compound	symmetry	case	method	result
trigonal Al2MoO6	P-31m	-	PET-OMat-S (machine-learned potential)	wavenumber of the lowest-lying optical phonon at the Brillouin zone centre (negative if imaginary) 254.0 1/cm
VSSe	-	two-dimensional structure, -0.5% equibiaxial in-plane strain	PET-OMat-S (machine-learned potential)	wavenumber of the lowest-lying optical phonon at the Brillouin zone centre (negative if imaginary) 155.3 1/cm
monoclinic Ge2Sb2Se2Te3	Cm	-	MACE-MPA-0 (machine-learned potential)	wavenumber of the lowest-lying optical phonon at the Brillouin zone centre (negative if imaginary) -103.3 1/cm
zirconium disulphide	-	two-dimensional structure	r2SCAN meta-GGA	wavenumber of the lowest-lying optical phonon at the Brillouin zone centre (negative if imaginary) 158.3 1/cm
monoclinic ordered GeS0.4Se0.6	C2/m	-	MACE-MPA-0 (machine-learned potential)	wavenumber of the lowest-lying optical phonon at the Brillouin zone centre (negative if imaginary) -71.00 1/cm
trigonal CaGeMoO6	P312	-	PET-MAD-S 1.6 (machine-learned potential)	wavenumber of the lowest-lying optical phonon at the Brillouin zone centre (negative if imaginary) -27.06 1/cm
orthorhombic Mg2ZnO3	Immm	biaxial ε∥ = +1.5%, (001) plane	DFT (PBEsol)	wavenumber of the lowest-lying optical phonon at the Brillouin zone centre (negative if imaginary) 156.5 1/cm; ⟨ε∞⟩ 3.835; directionally averaged long-wavelength refractive index 1.958
rock-salt columbium carbide	-	biaxial ε∥ = -1.5%, (111) plane	MEAM (force field)	wavenumber of the lowest-lying optical phonon at the Brillouin zone centre (negative if imaginary) 513.7 1/cm
trigonal ordered Sn0.125Si0.875C	P3m1	-	GFN1-xTB (tight binding)	wavenumber of the lowest-lying optical phonon at the Brillouin zone centre (negative if imaginary) 67.95 1/cm
ZrSiC2	P63mc	-	DFT (PBE)	wavenumber of the lowest-lying optical phonon at the Brillouin zone centre (negative if imaginary) 46.81 1/cm
IrCuAl	P3m1	-	PET-OMat-S (machine-learned potential)	wavenumber of the lowest-lying optical phonon at the Brillouin zone centre (negative if imaginary) 84.34 1/cm
hexagonal Ti2WC2Si	P63mc	-	PET-MAD-S 1.6 (machine-learned potential)	wavenumber of the lowest-lying optical phonon at the Brillouin zone centre (negative if imaginary) 65.63 1/cm